Simulation summary

Formula	Space group	Case	Theory	Remark	Result
bare (110)-oriented copper surface	-	ordered monolayer of the carboxylic acid C13H26O2 (R-COOH → RCOO* + ½ H2, R = dodecyl), molecules packed at 4.46 per nm², 2 to a cell	rev-vdW-DF2	-	n(gauche) for the tail bonds 0 per cell; average number of molecule–surface bonds 2 per molecule; average O(molecule)–Cu(surface) bond distance 1.94 Å
bare Ni(111)	-	etch step CH3Cl(g) → CH3 (on 3 Ni) + Cl (on 3 Ni) (CH3Cl breaking its C-Cl bond), 0.83 nm² cell	r²SCAN+rVV10	-	Cl-C separation at the saddle point (bond broken in the reaction) 2.25 Å; lower bound on ν‡, the imaginary frequency at the saddle point 375 cm⁻¹
α-quartz SiO2	P3221, no. 154	fluorine–zirconium complex (F_i–Zr_Si), charge 0, spin 1/2, about C1 symmetry, nucleus: F with 1 O at 2.05 Å, 1 Zr at 2.07 Å and 1 Si at 2.34 Å, part of the defect, 2.05 Å from the atom with the most spin	r²SCAN on HSE06 geometries	in a test radical the isotropic part was over 25% off the all-electron value	a_iso(¹⁹F) 349 MHz; axial component b of the fluorine-19 hyperfine interaction (A∥ = a_iso + 2b) 451 MHz
Si-N bond scission by aqueous H3PO4 in Si(NH2)3-NH2 (a model cluster for Si3N4)	-	microsolvated with 1 extra H2O, 1 mol·L⁻¹ etchant, associative (via adduct)	PBE0-D3(BJ)/SMD//B3LYP-D4	this method missed its lab check; ωB97M-V's Si-N barriers are far below those from measured etch rates	Gibbs free energy barrier at 25 °C (largest rise from the reactants or any preceding minimum) 43.6 kJ mol⁻¹; base-10 logarithm of the per-bond Eyring rate in s⁻¹ at 25 °C and an etchant concentration of 1 mol L⁻¹ 5.2
gas-phase In(C2H5)2(CH3) + Zn(C2H5)2 ligand-exchange product complex before dissociation into In(C2H5)3 and Zn(C2H5)(CH3)	-	S = 0	PW6B95-D3(BJ)//ωB97X-D3(BJ)	not checked against measurements	H_rel (298 K, separated reactants as zero) -35.5 kJ mol⁻¹
cubic IrAl	Pm-3m, no. 221	vacancy-assisted molybdenum migration, Ir-site substitutional–vacancy pair, vacancy also on the Ir site	r2SCAN	not checked against measurements; the ideal crystal is unstable in this method; a structure wasn't relaxed in its final electronic state; an upper bound; activation energies built on it missed their lab check	activation energy for migration in three dimensions 5.03 eV; highest transition-state energy among the impurity hops, referenced to the ground-state impurity–vacancy complex 4.56 eV
tetragonal NbAl3	I4/mmm, no. 139	palladium substitutional on niobium (PdNb)	r2SCAN	not checked against measurements	Pd impurity formation energy, referenced to bulk Pd and bulk Nb 0.80 eV
sapphire (Al2O3)	-	yttrium–silicon complex (YAl–SiAl), charge -1, atom: O with 2 Al at 1.73 to 1.74 Å and 1 Y at 2.15 Å, 2.1 Å from the defect	r2SCAN	-	ground-state partial charge on oxygen from Bader analysis -1.58 e; Δq_Bader(O) relative to the pristine bulk 0.09 e
amorphous 4:1:1 indium-gallium-zinc oxide	-	O atom (neighbours Zn at 2.02 Å (which has 5 O), Zn at 2.03 Å (5 O), In at 2.11 Å (5 O), In at 2.26 Å (6 O)), sample 7, generated by quenching, no defect introduced, smeared by 1 eV, energy axis anchored to the peak position measured for ZnO	r²SCAN with a full core hole	not checked against measurements; a learned potential made the glass	cross section at the 1st of 3 maxima in the O K-edge NEXAFS spectrum 1.03 Mb; σ_abs at O K-edge peak 2 of 3 0.79 Mb; photoabsorption cross-section σ at the 3rd of 3 O K-edge peaks 0.75 Mb
monoclinic ZrO2	-	fluorine–germanium complex (F_i–Ge_Zr), charge 0, spin 1/2, about C1 symmetry, nucleus: F with 3 Zr at 2.15 to 2.64 Å and 3 O at 2.40 to 2.46 Å, part of the defect, 2.4 Å from the atom with the most spin	DD-PBE0 on HSE06 geometries	a lower, rearranged state exists	a_iso(¹⁹F) -6.42 MHz; axial component b of the fluorine-19 hyperfine interaction (A∥ = a_iso + 2b) -2.82 MHz; atomic spin population (Voronoi partitioning) 0.000 electrons
diffusion of the pair of substitutional Ge and a vacancy on Ru sites along the Σ3 (111)[1-10] symmetric tilt grain boundary in CsCl-type RuAl	-	-	RPBE	not checked against measurements; a path might leave an antisite behind	ΔEm ([1-10]) 2.02 eV; ΔEm ([11-2]) 2.02 eV; excess migration barrier over bulk for the easiest direction -0.25 eV; migration barrier in the easiest direction minus the bulk's, plus the segregation energy -1.64 eV
bare anatase TiO2(101)	-	Si atom (in Cl3Si; bonded to 3 Cl, and to O of the surface) of reacted SiCl4 (split into Cl3Si (on O and Ti) and Cl (on Ti)), coverage 0.86 per nm²	r²SCAN on r²SCAN+rVV10 geometries	other products may be lower	Bader effective charge of silicon in the ground state 2.98 e; QTAIM charge of Si in the presence of the core hole, including the hole's charge 2.61 e; Bader electron gain ΔN of the adsorbate in response to core ionization (overestimates the transferred charge) 0.33
MgO (100) surface, no adsorbates	-	ligand transfer O* + TiF4 → O-TiF3* + F*, which hands F to a top Mg atom (originally bonded to 5 O), 1.41 nm² slab cell	r²SCAN+rVV10	-	zero-point energy contribution to the adsorption energy prior to reaction 0.05 eV; ΔE_ZPE for the reaction, from isolated reactants to product 0.02 eV
SiH3N(CH3)2(ads) → SiH2N(CH3)2(ads) + H(ads) over Cl-precovered (7.2 per nm²) Ru/Si-terminated RuSi(110) of the CsCl type	-	slab cell with a surface area of 0.97 nm²	rev-vdW-DF2	this method missed its lab check on clean surfaces' barriers; the barrier may be too high, as the path starts above the reactants' lowest state; the surface itself rearranges; the layer rearranges into a higher form than its reference, and a lower one may exist	TS energy vs. gas-phase reactant -0.74 eV; difference in gas-referenced transition-state energy between the covered and clean surfaces (covered − clean) 1.23 eV
the gas-phase abstraction Co(EtCp)2 + H → Co(cyclo[C(CH2CH2)CHCHCHCH])(EtCp) + H2	-	-	ωB97X-D3(BJ)	-	length of the new H-H bond in the second product 0.76 Å; MBO of the newly formed H–H bond in the second product 1.00
initially unpassivated, dimerized diamond (100) in the symmetric (2×1) structure, after adsorbing 19.8 chlorine atoms per nm²	-	1.01 nm² slab cell	r²SCAN+rVV10	a rebuilt layer, which a real surface needn't reach; r2SCAN+rVV10's magnetism here may be an artefact	avg. Bader partial charge, added Cl on 1 C -0.18 e; mean Cl-C bond distance for added Cl coordinated to 1 C 1.761 Å